We ran PBEsol on the band of the bend of SiH bonded to three Si (6 modes per cell) at the reacting site before the step Cl* + H* → HCl(g) (at two bonded surface atoms (Si-Cl and Si-H)) on otherwise H-saturated Si(110) surface (cell area 1.3 nm²) and found that its harmonic wavenumber (intensity-weighted mean) is 589 cm-1.